{"compound": "PdSe2", "space_group": "Pa-3", "system": "neutral Se vacancy, 24-atom cell", "method": "DFT (PBEsol)", "mean outward displacement of first-shell atoms from the defect site [Å]": -0.006, "maximum host-atom displacement [Å]": 0.213}